Simulation summary

copper aluminum selenide CuAlSe2 (P4_2/m, no. 84), copper-site zinc (ZnCu), 1 in 8 by LDA (remark: doubtful: it includes the strain energy of another functional's geometry) -> substitution energy 1.02 eV
thortveitite-type Sc2Si2O7, scandium-site lutetium (LuSc), 1 in 6 by SevenNet-0 (machine-learned potential) -> substitution energy -0.60 eV
Sn3GeSSe7 (P3m1), As substituting for Se (site 6 of 7), 1 in 21 by r2SCAN+rVV10 (remark: doubtful: it includes the strain energy of another functional's geometry) -> substitution energy 1.82 eV
Zr-Nb-Au compound Zr6NbAu (C2/m, no. 12), gold-site gallium (GaAu), 1 in 4 by r2SCAN (remark: doubtful) -> substitution energy -0.31 eV
cubic Laves phase TaCr2, chromium-site molybdenum (MoCr), 1 in 16 by LDA (remark: doubtful: it includes the strain energy of another functional's geometry) -> substitution energy 0.44 eV
chromium silver sulfide CrAg3S4 (I-42m, no. 121), sulfur-site arsenic (AsS), 1 in 16 by PBEsol -> substitution energy 1.38 eV
strontium calcium nickel boride Sr2CaNi7B2 (C2/m, no. 12), nickel-site platinum (PtNi) (6-fold site), 1 in 21 by SevenNet-l3i5 (machine-learned potential) -> substitution energy -1.38 eV
barium platinum indium oxide Ba2PtInO6 (Fm-3m, no. 225), oxygen-site phosphorus (PO), 1 in 24 by PBEsol -> substitution energy 4.76 eV
LiScRhSb (F-43m), Ru substituting for Rh, 1 in 8 by MS0 (remark: doubtful: it includes the strain energy of another functional's geometry) -> substitution energy 1.21 eV
Ti6CN2 (P42/mnm), As substituting for N, 1 in 8 by MACE-MPA-0 (machine-learned potential) -> substitution energy 4.32 eV
Ta-W compound TaW2 (I4/mmm, no. 139), tungsten-site molybdenum (MoW), 1 in 18 by PBEsol -> substitution energy -0.10 eV
chalcopyrite ZnSnAs2, tin-site palladium (PdSn), 1 in 8 by PBEsol (remark: doubtful) -> substitution energy 1.06 eV
La-Y-Pd compound LaYPd2 (P4/mmm, no. 123), palladium-site nickel (NiPd), 1 in 16 by PBEsol -> substitution energy 1.07 eV
ordered Mg0.5Hg0.5Se (P1, no. 1), mercury-site zinc (ZnHg) (site 1 of 2), 1 in 8 by HSE06 (remark: doubtful: it includes the strain energy of another functional's geometry) -> substitution energy -1.06 eV
MgNiZn11 (P-1), Co substituting for Zn (next to 10 Zn), 1 in 22 by HSE06 (remark: doubtful) -> substitution energy 0.09 eV
Ba2Ca2PBiO (I4mm, no. 107), barium-site strontium (SrBa) (6-fold site), 1 in 10 by MS-B86bl (remark: doubtful: it includes the strain energy of another functional's geometry) -> substitution energy 0.07 eV
bcc V, substitutional bismuth impurity (Bi(V)), 1 in 32 by PBEsol -> substitution energy 0.59 eV
stannite-type Cu2ZnSnSe4, selenium-site oxygen (OSe), 1 in 16 by r2SCAN -> substitution energy -0.41 eV
sodium ruthenium hydride Na4RuH6 (R-3c, no. 167), ruthenium-site iridium (IrRu), 1 in 4 by HSE06 (remark: doubtful: it includes the strain energy of another functional's geometry) -> substitution energy 0.75 eV
B2 TiRu (Pm-3m), Y substituting for Ti, 1 in 16 by r2SCAN+rVV10+SOC -> substitution energy 1.92 eV
tau-MnAl (P4/mmm, no. 123), manganese-site silver (AgMn), 1 in 16 by HSE06 (remark: doubtful) -> substitution energy 0.21 eV
chalcopyrite AgAlTe2, aluminum-site phosphorus (PAl), 1 in 8 by WC (remark: doubtful: it includes the strain energy of another functional's geometry) -> substitution energy 2.53 eV
ilmenite MgTiO3, oxygen-site carbon (CO), 1 in 24 by MACE-MPA-0 (machine-learned potential) -> substitution energy 8.50 eV
corundum-type In2S3, indium-site chromium (CrIn), 1 in 12 by PBEsol -> substitution energy 0.01 eV
orthorhombic La2CuO4, copper-site gallium (GaCu), 1 in 4 by optB88-vdW (remark: doubtful: it includes the strain energy of another functional's geometry) -> substitution energy -2.03 eV
strontium palladium indium germanide Sr2Pd3InGe4 (C222, no. 21), germanium-site antimony (SbGe) (site 2 of 3), 1 in 12 by MS0 (remark: doubtful: it includes the strain energy of another functional's geometry) -> substitution energy -0.04 eV
K2H2FeOF5 (C2/c, no. 15), potassium-site strontium (SrK), 1 in 8 by r2SCAN+rVV10 -> substitution energy -2.82 eV
palladium indium selenide Pd5InSe (P4/mmm, no. 123), selenium-site sulfur (SSe), 1 in 4 by r2SCAN -> substitution energy -0.05 eV
ordered MoS1.25Se0.5Te0.25, selenium-site chlorine (ClSe) (site 2 of 2) in a sheet, 1 in 8 by r2SCAN+rVV10 (remark: doubtful: it includes the strain energy of another functional's geometry) -> substitution energy 0.68 eV
Sc-Pt-Ag compound ScPt2Ag (I4/mmm, no. 139), silver-site copper (CuAg), 1 in 8 by r2SCAN -> substitution energy -0.23 eV
ordered PtS1.6Se0.4 (P-3m1, no. 164), selenium-site antimony (SbSe), 1 in 6 by r2SCAN+D3(BJ) -> substitution energy 0.90 eV
kusachiite (Bi2CuO4), bismuth-site zinc (ZnBi), 1 in 8 by r2SCAN (remark: not the ground state) -> substitution energy 0.83 eV